Calculated properties

| Formula | Space group | Theory | Remark | Alloy formation enthalpy from the Cm parent compounds CdPb2Sn3Te5Se and CdPb2Sn3Te5S [meV/atom] |
|---|---|---|---|---|
| ordered CdPb2Sn3Te5Se0.5S0.5 | P1 | HSE | doubtful: it includes the strain energy of another functional's geometry | 0.077 |